Computed values

When K3Ag2O4 (space group Cmcm, orthorhombic) is calculated with DFT-r2SCAN, the number of 3p electrons per potassium atom in filled states is 5.9, the centre of gravity of the occupied K 3p states with respect to the top of the valence band is -13.38 eV, the number of 4d electrons per silver atom in filled states is 9.2, the centre of gravity of the occupied Ag 4d states with respect to the top of the valence band is -4.59 eV, the number of 2p electrons per oxygen atom in filled states is 5.1 and the centre of gravity of the occupied O 2p states with respect to the top of the valence band is -2.60 eV.

We ran DFT-r2SCAN on La2MnIr3Sb4 (space group P-4m2, tetragonal) and found that its number of 5d electrons per iridium atom in filled states is 8.2, its normalized first moment of the occupied Ir 5d projected density of states about EF is -2.83 eV, its number of 5s electrons per antimony atom in filled states is 1.5, its normalized first moment of the occupied Sb 5s projected density of states about EF is -10.34 eV, its number of 5p electrons per antimony atom in filled states is 3.4 and its normalized first moment of the occupied Sb 5p projected density of states about EF is -4.05 eV.

When NaErO2 (space group R-3m, rhombohedral) is calculated with DFT-r2SCAN, the number of 5d electrons per erbium atom in filled states is 1.3, the centre of gravity of the occupied Er 5d states with respect to the top of the valence band is -1.81 eV, the number of 2p electrons per oxygen atom in filled states is 5.0 and the centre of gravity of the occupied O 2p states with respect to the top of the valence band is -1.20 eV.

When Ba3PaZr2O9 (space group P-3m1) is calculated with DFT-r2SCAN, the number of 4d electrons per zirconium atom in filled states is 1.8, the normalized first moment of the occupied Zr 4d projected density of states about EF is -6.72 eV, the number of 2p electrons per oxygen atom in filled states is 5.0 and the normalized first moment of the occupied O 2p projected density of states about EF is -5.70 eV.

We ran r2SCAN+rVV10 on C19H15N3O (space group P-1, triclinic) and found that its number of 2p electrons per nitrogen atom in filled states is 3.4 and its centre of gravity of the occupied N 2p states with respect to the top of the valence band is -4.44 eV.

We ran r2SCAN+rVV10 on NaBr7 (space group P-1) and found that its number of 4p electrons per bromine atom in filled states is 5.1 and its centre of gravity of the occupied Br 4p states with respect to the top of the valence band is -2.16 eV.

We ran r2SCAN+rVV10 on C12H11Cl3N3Ru (space group P-1, triclinic) and found that its number of 4d electrons per ruthenium atom in filled states is 6.5, its centre of gravity of the occupied Ru 4d states with respect to the top of the valence band is -2.35 eV, its number of 2p electrons per carbon atom in filled states is 2.6, its centre of gravity of the occupied C 2p states with respect to the top of the valence band is -5.76 eV, its number of 2p electrons per nitrogen atom in filled states is 3.4 and its centre of gravity of the occupied N 2p states with respect to the top of the valence band is -5.73 eV.

When Ta3Mn4Ga (space group P4/mmm) is calculated with DFT-r2SCAN, the number of 4p electrons per gallium atom in filled states is 2.7 and the normalized first moment of the occupied Ga 4p projected density of states about EF is -3.64 eV.